Computed values

## GaN, lithium substitutional on gallium (Li(Ga)), charge -1, spin 1/2, about C3v symmetry, nucleus: N with 3 Ga at 1.88 to 1.90 Å and 1 Li at 1.96 Å, 3.44 Å from the atom with the most spin, mean of 3 alike
r²SCAN on HSE06 geometries results
remark: in a test radical the isotropic part was over 25% off the all-electron value
¹⁴N isotropic hyperfine coupling constant: 3.00 MHz
nitrogen-14 anisotropic hyperfine parameter (A∥ − a)/2: 1.83 MHz

## Si2N2O (Cmc21), hydrogen–oxygen complex (H(i)–O(N)), charge +1, spin 1/2, about C1 symmetry, nucleus: N with 3 Si at 1.69 to 1.75 Å, 2.53 Å from the atom with the most spin
DD-PBE0 on HSE06 geometries results
remark: this charge is never the stable one
¹⁴N isotropic hyperfine coupling constant: 7.17 MHz
nitrogen-14 anisotropic hyperfine parameter (A∥ − a)/2: 1.99 MHz
e²Qq/h (¹⁴N): -2.33 MHz
Voronoi atomic spin population ρ: 0.032 electrons

## β-Si3N4, carbon interstitial (C(i)), charge -1, spin 1/2, about Cs symmetry, nucleus: N with 3 Si at 1.69 to 1.78 Å, 2.48 Å from the atom with the most spin, mean of 2 alike
PBEsol on HSE06 geometries results
¹⁴N isotropic hyperfine coupling constant: 1.22 MHz
nitrogen-14 anisotropic hyperfine parameter (A∥ − a)/2: 2.35 MHz
e²Qq/h (¹⁴N): -1.95 MHz
Voronoi atomic spin population ρ: 0.041 electrons

## AlN, phosphorus substitutional on nitrogen (P(N)), charge +1, spin 1/2, about C3v symmetry, nucleus: N with 4 Al at 1.88 to 1.91 Å, 3.15 Å from the atom with the most spin, mean of 3 alike
DD-PBE0 on HSE06 geometries results
¹⁴N isotropic hyperfine coupling constant: 4.14 MHz
nitrogen-14 anisotropic hyperfine parameter (A∥ − a)/2: 2.40 MHz
e²Qq/h (¹⁴N): 0.21 MHz
Voronoi atomic spin population ρ: 0.044 electrons

## c-BN, nitrogen monovacancy (V(N)), charge +2, spin 1/2, about Td symmetry, nucleus: N with 4 B at 1.49 to 1.61 Å, 1.49 Å from the atom with the most spin, mean of 12 alike
DD-PBE0 on HSE06 geometries results
¹⁴N isotropic hyperfine coupling constant: -0.28 MHz
nitrogen-14 anisotropic hyperfine parameter (A∥ − a)/2: 0.96 MHz
e²Qq/h (¹⁴N): -0.53 MHz
Voronoi atomic spin population ρ: 0.013 electrons

## 4H-SiC (P63mc), interstitial N next to interstitial N, 4H polytype, charge -1, spin 1/2, about C1 symmetry, nucleus: N with 1 C at 1.40 Å and 2 Si at 1.68 to 1.76 Å, part of the defect, 2.17 Å from the atom with the most spin
r²SCAN on HSE06 geometries results
remark: this charge is never the stable one; in a test radical the isotropic part was over 25% off the all-electron value
¹⁴N isotropic hyperfine coupling constant: 3.70 MHz
nitrogen-14 anisotropic hyperfine parameter (A∥ − a)/2: 4.04 MHz